- Ni₁₀GaB₃ (Fm-3m): r2SCAN plasma frequency 2.38 eV, rms Fermi velocity 2.00 ×10⁵ m/s, resistivity times mean free path 20.0 ×10⁻¹⁶ Ω m²
- ScHfGa₆ (P4/mmm): r2SCAN plasma frequency 6.01 eV, rms Fermi velocity 9.17 ×10⁵ m/s, resistivity times mean free path 13.7 ×10⁻¹⁶ Ω m², lowest plasma frequency 5.93 eV, highest plasma frequency 6.16 eV, resistivity times mean free path along best axis 13.4 ×10⁻¹⁶ Ω m²
- Ti₂InS (R3m): r2SCAN plasma frequency 3.17 eV, rms Fermi velocity 2.98 ×10⁵ m/s, resistivity times mean free path 15.8 ×10⁻¹⁶ Ω m², lowest plasma frequency 1.90 eV, highest plasma frequency 3.64 eV, resistivity times mean free path along best axis 12.3 ×10⁻¹⁶ Ω m²
- MgNiSi₂ (P2₁/m): r2SCAN plasma frequency 5.32 eV, rms Fermi velocity 7.52 ×10⁵ m/s, resistivity times mean free path 13.8 ×10⁻¹⁶ Ω m², lowest plasma frequency 2.97 eV, highest plasma frequency 6.17 eV, resistivity times mean free path along best axis 10.4 ×10⁻¹⁶ Ω m²
- CaZr₅N₆ (C2/m): r2SCAN plasma frequency 5.64 eV, rms Fermi velocity 7.51 ×10⁵ m/s, resistivity times mean free path 12.4 ×10⁻¹⁶ Ω m², lowest plasma frequency 4.88 eV, highest plasma frequency 6.45 eV, resistivity times mean free path along best axis 9.83 ×10⁻¹⁶ Ω m²
- LaYPtZn (Amm2): r2SCAN plasma frequency 3.55 eV, rms Fermi velocity 3.70 ×10⁵ m/s, resistivity times mean free path 15.7 ×10⁻¹⁶ Ω m², lowest plasma frequency 2.90 eV, highest plasma frequency 4.31 eV, resistivity times mean free path along best axis 11.2 ×10⁻¹⁶ Ω m²
- Ba₂ScInO₆ (Fm-3m): r2SCAN plasma frequency 2.47 eV, rms Fermi velocity 2.41 ×10⁵ m/s, resistivity times mean free path 20.6 ×10⁻¹⁶ Ω m², spin polarisation of current -100 %
- Sc8Ru2Sn (Imm2): r2SCAN plasma frequency 1.48 eV, rms Fermi velocity 1.96 ×10⁵ m/s, resistivity times mean free path 46.8 ×10⁻¹⁶ Ω m², lowest plasma frequency 1.11 eV, highest plasma frequency 1.71 eV, resistivity times mean free path along best axis 38.2 ×10⁻¹⁶ Ω m²
- Y2CoNiGa4 (Amm2): r2SCAN plasma frequency 2.59 eV, rms Fermi velocity 2.92 ×10⁵ m/s, resistivity times mean free path 23.3 ×10⁻¹⁶ Ω m², lowest plasma frequency 2.13 eV, highest plasma frequency 2.88 eV, resistivity times mean free path along best axis 20.5 ×10⁻¹⁶ Ω m²
- HgTl₂S (R3m): r2SCAN+rVV10 plasma frequency 1.44 eV, rms Fermi velocity 4.91 ×10⁵ m/s, resistivity times mean free path 122 ×10⁻¹⁶ Ω m², lowest plasma frequency 1.24 eV, highest plasma frequency 1.79 eV, resistivity times mean free path along best axis 90.6 ×10⁻¹⁶ Ω m²
- NpIr₂B₂C (I4/mmm): r2SCAN plasma frequency 4.35 eV, rms Fermi velocity 4.98 ×10⁵ m/s, resistivity times mean free path 13.9 ×10⁻¹⁶ Ω m², lowest plasma frequency 3.90 eV, highest plasma frequency 4.56 eV, resistivity times mean free path along best axis 13.2 ×10⁻¹⁶ Ω m²
- Ba₂CaCu₄O₈ (Cmmm): r2SCAN plasma frequency 3.18 eV, rms Fermi velocity 4.77 ×10⁵ m/s, resistivity times mean free path 24.3 ×10⁻¹⁶ Ω m², lowest plasma frequency 0.61 eV, highest plasma frequency 4.53 eV, resistivity times mean free path along best axis 11.9 ×10⁻¹⁶ Ω m²
- In₂GaSn (Fm-3m): r2SCAN plasma frequency 9.27 eV, rms Fermi velocity 13.2 ×10⁵ m/s, resistivity times mean free path 8.01 ×10⁻¹⁶ Ω m²
- NiIn₄ (Im-3m): r2SCAN plasma frequency 7.58 eV, rms Fermi velocity 10.3 ×10⁵ m/s, resistivity times mean free path 9.10 ×10⁻¹⁶ Ω m²
- Y4PdSi3 (Pmm2): r2SCAN plasma frequency 2.59 eV, rms Fermi velocity 3.39 ×10⁵ m/s, resistivity times mean free path 27.7 ×10⁻¹⁶ Ω m², lowest plasma frequency 1.61 eV, highest plasma frequency 3.54 eV, resistivity times mean free path along best axis 16.7 ×10⁻¹⁶ Ω m²
- Sr2MnFeO6 (Fm-3m): r2SCAN+U plasma frequency 3.25 eV, rms Fermi velocity 3.80 ×10⁵ m/s, resistivity times mean free path 20.6 ×10⁻¹⁶ Ω m², spin polarisation of current 71 %